Compound & Symmetry & Case & Method & Remark & Result \\
\hline
a free-standing (001) film of 6 cation layers cut from polar orthorhombic (Pca21) HfO2 & - & polar axis c, with 4 H2O taken up on each face and 1 × (H⁺ taken off on the positive face and H⁺ added on the negative face) per 26 Å² cell & LDA on r2SCAN+rVV10 geometries & not checked against measurements & surface energy (mean of both faces, relative to the crystal and free H2O at 0 K) -1.8 J/m2; energy relative to the bulk monoclinic (P21/c) phase and free H2O at 0 K -443.3 meV per cation; energy of the crystal that it was cut from relative to the bulk monoclinic (P21/c) phase 48.6 meV per cation \\
elemental silicon & Fd$\bar{3}$m & compression ∥ [111], all other σ$_{ij}$ = 0 & GGA-PBEsol & - & true compressive stress (at 0.8% compressive strain) 1.41 GPa; true compressive stress (at 2% compressive strain) 3.55 GPa; true compressive stress (at 4% compressive strain) 7.12 GPa; true compressive stress (at 6% compressive strain) 10.5 GPa; true compressive stress (at 8% compressive strain) 13.5 GPa; true compressive stress (at 10% compressive strain) 16.2 GPa \\
baddeleyite (zirconium oxide) & - & La-for-Zr substitution, charge +1, spin 1, about C1 symmetry, nucleus: Zr with 7 O at 2.03 to 2.45 Å, 2.06 Å from the atom with the most spin & r2SCAN on HSE06 geometries & a lower, rearranged state exists; the isotropic part lacks core polarization; in a test radical the isotropic part was over 25% off the all-electron value & axial ⁹¹Zr hyperfine coupling b (A∥ = a + 2b) 0.38 MHz \\
cyclo[C(C(CH$_{2}$)$_{2}$)CCHC(CH$_{3}$)CHCH]* + O* → cyclo[C(C(CH)(CH$_{2}$))CCHC(CH$_{3}$)CHCH]* + OH* on Ru(10$\bar{1}$5) & - & - & RPBE//rev-vdW-DF2 & - & activation barrier from the separately adsorbed reactants 1.39 eV \\
dissociation of adsorbed SiH$_{3}$F into SiH$_{2}$F* and H* on Si-terminated Mo$_{3}$Si(110) & - & - & RPBE//rev-vdW-DF2 & not checked against measurements & reaction energy (each species adsorbed separately) 0.38 eV \\
amorphous InGaZnO4 (cooled at 3 K/ps) & - & In atom (bonded to 6 O; to 5 O without the defect; 2.55 Å from the defect) at interstitial H (charge -1; as a hydroxyl; nearest metals Zn at 2.3 Å, Zn at 2.5 Å, In at 2.6 Å, In at 2.6 Å and Ga at 3.0 Å) & LAK on r2SCAN geometries & such values missed their lab check, which had only other elements; a learned potential made the glass; it may ionize in a larger cell; metals trap two of the electrons, and in HSE06 such forms are almost never as stable as charge +1 & quadrupole coupling C_Q of ¹¹⁵In -177 MHz \\
α-cristobalite SiO$_{2}$ (101) with silanol number α$_{OH}$ = 4.9 nm⁻² (single silanols) & - & surface O atom (bonded to H and Si, and to Y of the adsorbate; donating an H bond to Cl; 0.1 Å above the adsorbate-free surface's top heavy atom) beside the adsorbed product of the step Y-O-H* + HfCl4 → Y-O-HfCl3* + HCl (earlier: YCp3 binds at O-H and loses Cp as CpH, then H2O replaces the grafted group's Cp with OH, releasing CpH (twice)), adsorbed at a surface density of 0.61 × 10¹⁴ per cm² & HSE06 ΔSCF on r2SCAN+rVV10 geometries & its lab check passed, but had no case like this; one OH had gained or lost an atom beforehand, which the equation doesn't show; the product may have lower forms & core-level O 1s binding energy (from the vacuum level of the adsorbate-free surface, calibrated to one measured line) 539.15 eV; core-level O 1s binding-energy shift (relative to the substrate's own line) 1.20 eV \\
Mo(110) with 3.6×10¹⁴ O/cm² on its terrace & - & etch step *MoO2 + *O → MoO3(g) (the Mo is an adatom, and takes O from the terrace), 1.12 nm² surface cell & RPBE//r2SCAN+rVV10 & not checked against measurements; a lower path may exist; its electronic state is in doubt & activation barrier 1.34 eV; reverse barrier (from an intermediate) 0.30 eV; overall barrier (largest rise from any state to a later one, desorption included) 4.99 eV \\
Ge-H bond cleavage in GeH(SiH$_{3}$)F-H (SiGe cluster model) by aqueous OH⁻ & - & 3 added explicit waters, c(etchant) = 1 mol/L, along the associative path & DLPNO-CCSD(T)/CBS//B3LYP-D4 plus ωB97M-V/SMD solvation & this method missed its lab check & Gibbs energy of the reactant complex relative to the separated reactants (25 °C) 32.1 kJ/mol; Gibbs energy of the first intermediate relative to the separated reactants (adduct, 25 °C) -1.8 kJ/mol; Gibbs energy of the second intermediate relative to the separated reactants (with the bond broken and a new group on the center, 25 °C) 96.9 kJ/mol; Gibbs energy of the product complex relative to the separated reactants (25 °C) -14.4 kJ/mol \\
Pca2₁ Hf$_{0.5}$Zr$_{0.5}$O$_{2}$ with 3.12% Be on cation sites, compensated by vacancies on 1.56% of O sites & - & (001) growth plane, -2% biaxial strain, disorder represented by a single quasi-random Zr$_{16}$Hf$_{15}$BeO$_{63}$ supercell & r2SCAN+rVV10 & - & mean Born effective charge of Be 2.02 e; mean Born effective charge of Hf 5.23 e; mean Born effective charge of Zr 5.31 e; mean Born effective charge of O -2.62 e \\
amorphous oxide of In and Ga in the atomic ratio 2:1 & - & O atom (bonded to 4 In at 2.03 to 2.37 Å), quenched structure 2, no defects & r²SCAN & such values missed their lab check; a learned potential made the glass & quadrupole coupling C_Q of ¹⁷O 2.84 MHz; field-gradient asymmetry η 0.82 \\
4H-SiC & P63mc & vacancy of C next to a vacancy of C, 4H polytype, charge 0, on the C site with 4 Si at 1.89 Å, atom: Si with 2 C at 2.14 to 2.18 Å and 3 Si at 2.32 to 2.43 Å, 1.1 Å from the defect & HSE06 ΔSCF on r2SCAN geometries & such values missed their lab check; the frozen core may make Si's shifts 10 to 20% too large & core-level Si 2p binding-energy shift (relative to the same site in the perfect crystal) -1.05 eV; core-level Si 2p binding-energy shift (relative to the mean over Si's sites in the perfect crystal) -1.03 eV \\
gaseous GeFBr3 & - & name: tribromofluorogermane & B2GP-PLYP-D3(BJ)//ωB97X-D3(BJ) & - & vertical ionization energy 10.95 eV \\
the gas-phase reaction Al(CH3CH(CH3)O)Cl2 → Al(CH3CH(CH3)O)Cl + Cl & - & - & CCSD(T)//PBE0-D3(BJ) & not checked against measurements & reaction enthalpy at 298 K 486.4 kJ/mol \\
[WOF$_{5}$]⁻(aq) & - & six-coordinate octahedral, total spin 0 & ωB97M-V/SMD//B3LYP-D4 with no outer waters & - & HOMO energy -12.393 eV; LUMO energy (may be a diffuse state) -0.762 eV; continuum solvation energy -200.2 kJ/mol; dipole moment (about the center of mass) 1.68 D \\
BF3 adsorbed on a free monolayer of h-BN & - & coverage 0.74 per nm², intact & RPBE-D3//r2SCAN+rVV10 & not checked against measurements & adsorption energy (negative if bound) -0.16 eV \\
pre-reactive complex for gas-phase ligand exchange between MoOCl$_{3}$ and Al(CH$_{3}$)$_{3}$ to form MoO(CH$_{3}$)Cl$_{2}$ and Al(CH$_{3}$)$_{2}$Cl & - & calculated as a doublet & ωB97X-D3(BJ) & - & entropy at 298 K and 1 bar relative to the separated reactants -206.9 J/(mol K); O-Al distance (additional bond between the two reactants) 1.92 Å; O-Al Mayer bond order (additional bond between the two reactants) 0.53; total Hirshfeld charge on the first reactant's atoms -0.12 e; net spin population on the first reactant's atoms 0.98 \\
initially clean TiN(100) after adsorption of 5.6 Br atoms per nm² & - & removal of one surface atom as TiBr(g), 0.71 nm² surface cell & RPBE//r2SCAN+rVV10 & not checked against measurements; an upper bound & removal energy (at the easiest site found, with any ligands taken from the surface) 6.42 eV \\
diplatinum silicide & I4/mmm & (213) surface, outer planes as cut: Pt/Si/Pt/Pt at depths of 0.0/0.3/0.7/1.3 Å, axes: 4.0 × 4.0 × 6.0 Å & RPBE//rev-vdW-DF2 & not checked against measurements & surface energy 1.2 J/m2 \\
pristine NiSi(010) in the Pnma setting with b as the smallest lattice parameter & - & surface Ni atom (bonded to 4 Si, and to C of the adsorbate; 0.1 Å above the adsorbate-free surface's top heavy atom) beside reacted hexafluorobutadiene (split into C4F5 (on Ni and Si) and F (on Si)), adsorbed at a surface density of 0.89 × 10¹⁴ per cm² & r2SCAN+rVV10 & the thin slab distorts; the surface is metastable, as it has a lower form; other products may be lower & shortest bond length Ni-Si 2.22 Å; longest bond length Ni-Si 2.30 Å; bond length Ni-C (to the adsorbate) 1.97 Å \\
amorphous SiO$_{2}$ with one OH group per six Si atoms (Si$_{36}$O$_{75}$H$_{6}$ model) & - & one HF molecule & PBE0-D3(BJ) on r2SCAN+rVV10 geometries & not checked against measurements; the glass is a bond-switching model; in some cells a lower path may be missing & barrier to permeation (highest point of the easiest path through the glass, relative to the free gas, median over 5 cells) 0.09 eV; barrier to diffusion (highest point of the easiest path through the glass, relative to the lowest site, median over 5 cells) 0.64 eV \\
tetragonal (P42/nmc) HfO2 with Si on 12.5% of the cation sites, with the dopants filling adjacent cation planes in turn, normal to the polar phase's a axis & - & stress-free, Hf28Si4O64 cell & r2SCAN+rVV10 & this method missed its lab check; the tetragonal cell is distorted, and is tetragonal only on average & energy relative to the polar Pca21 phase -27.6 meV per formula unit \\
reaction Ni(EtCp)2* + H* → Ni(EtCp)* + EtCpH* on Si-terminated NiSi2(111) & - & EtCpH: 1-ethylcyclopentadiene & rev-vdW-DF2 & this method puts whole depositions too far uphill & reaction energy (each species adsorbed separately) -2.08 eV \\
interstitial F at the Σ5 (310)[001] symmetric tilt grain boundary in CsCl-type RuAl & - & one solute atom per 0.84 nm² & r²SCAN & not checked against measurements & Rice-Wang change in the work of separation per solute atom (negative if embrittling) (solute left where the cleavage finds it) -2.73 eV; change in the work of separation per area (solute left where the cleavage finds it) -0.52 J/m²; free-surface segregation energy from an interstitial site in bulk RuAl (negative if bound) (solute left where the cleavage finds it) -5.37 eV \\
amorphous In-Ga-Zn oxide (In:Ga:Zn = 3:1:2) & - & In atom (bonded to 6 O; 3.31 Å from the defect) at interstitial H (charge -1; as H on metal; nearest metals Zn at 1.6 Å, In at 2.1 Å, Zn at 2.6 Å, Zn at 2.7 Å and Zn at 3.1 Å) & r²SCAN & not checked against measurements; a learned potential made the glass; usually not the lowest form at this charge; without the cell's charged background, about 0.2 eV higher per unit of positive charge; with the core hole its sign may differ & initial-state In 1s binding-energy shift (relative to its element's mean in the defect-free film) 0.20 eV; initial-state In 1s binding-energy shift (relative to the same atom without the defect) -0.13 eV \\
gas-phase ion-pair formation e⁻ + In(CH2SiMe3)Cl2 → In(CH2SiMe3)Cl⁺ + Cl⁻ + e⁻ & - & - & PBE0-D3(BJ)//ωB97X-D3(BJ) & not checked against measurements & thermochemical threshold energy at 0 K 6.94 eV \\
amorphous Al2O3 between TiN(001) electrodes with 5.2 more O per nm² & - & Ti atom (bonded to 5 N at 1.93 to 2.15 Å; 2.2 Å from the defect's centre; 0.3 Å into the electrode from the electrode's outer plane) at an O vacancy (1.9 Å into the amorphous Al2O3 from the electrode's outer plane) in a stack & r²SCAN & one small model of the interface; the stack has a lower, rebuilt form & Bader charge of Ti (ground state) 1.89 e \\
clean W(110) & - & reaction [S]* + HfCp2Me2 → Me* + [S]Hf(C5H5)2Me* (HfCp2Me2 = bis(cyclopentadienyl)dimethylhafnium) at a full inhibitor layer of butanethiol (bound by BuSH → C4H9* + S* + ½ H2; 2.7 per nm²), cell footprint 1.48 nm², gas pressure set to 10 Pa & transition-state theory on r2SCAN+rVV10 & not checked against measurements; from a constrained structure, not a true saddle; with estimated vibrations & Arrhenius activation energy of the reaction from the adsorbed state (250 °C) 1.53 eV; log10 of the prefactor of the reaction from the adsorbed state in s⁻¹ (250 °C) 10.0; log10 of the rate constant of the reaction from the adsorbed state in s⁻¹ (250 °C) -4.8; log10 of the reverse rate constant in s⁻¹ (250 °C) 10.5; log10 of the forward rate per site in s⁻¹, ignoring the reverse reaction (250 °C) -12.1 \\
La$_{2}$Al$_{2}$I & P6$_{3}$/mmc & cell and coordinates from the r²SCAN meta-GGA & r2SCAN + SOC + Boltzmann transport with a constant mean free path & not checked against measurements; without dispersion, so weakly bound layers or chains may lie too far apart & transverse orbital magnetoresistance Δρ/ρ (averaged over three axes, with field times mean free path at 100 T nm) 2.8 %; transverse orbital magnetoresistance Δρ/ρ (averaged over three axes, with field times mean free path at 1000 T nm) 81 %; longitudinal orbital magnetoresistance Δρ/ρ (averaged over three axes, with field times mean free path at 100 T nm) 0.41 %; longitudinal orbital magnetoresistance Δρ/ρ (averaged over three axes, with field times mean free path at 1000 T nm) 10 % \\
(110)-oriented rutile SnO$_{2}$ with a bare surface & - & reaction Sn(CH3COO)3* + CH3COOH(g) → Sn(CH3COO)4* + H* (on O) at a top Sn atom (originally bonded to 5 O), 1.29 nm² surface cell & HSE06-D3(BJ)//r2SCAN+rVV10 & not checked against measurements; a state may be metastable; crowded by its periodic images; sensitive to the slab's thickness & reaction energy of the ligand's uptake -0.60 eV \\
transition state in the aqueous cleavage of the Ge-H bond of GeH2(GeH3)-H (a cluster model of germanium) by HF & - & 3 further explicit waters, etchant at 1 mol/L, direct path with no adduct; at this point: Ge-F forms, Ge-H breaks and 4 H transfers & ωB97M-V/SMD//B3LYP-D4 & - & Ge-H Wiberg bond order (bond to the leaving group) 0.46; intrinsic atomic orbital charge on the central Ge 0.52 e; intrinsic atomic orbital charge on the leaving H -0.23 e; Ge-F Wiberg bond order (forming bond) 0.30 \\
reaction IrCp(CO)2* + O* → IrCp(CO)* + CO2* on Ir(111) & - & - & r2SCAN+rVV10//rev-vdW-DF2 & the same calculation in rev-vdW-DF2 missed its lab check; only an estimate, as no saddle converged & activation barrier from the separately adsorbed reactants 0.86 eV \\